First-principles data

Within r2SCAN+D4, monoclinic NbO$_{2}$Cl (No. 11) is found to have a formation enthalpy of -2.52 eV/atom.
Within r2SCAN, monoclinic Ag$_{7}$CuPd$_{2}$ (No. 6) is found to have a formation enthalpy of -0.03 eV/atom.